Computed values

* K₂PaF₇ (potassium heptafluoroprotactinate(V)) (space group C2/c): DFT-r2SCAN strongest infrared line 410 cm-1, strongest infrared line's intensity 581 km/mol, total infrared intensity 2642 km/mol, highest polar longitudinal frequency 543 cm-1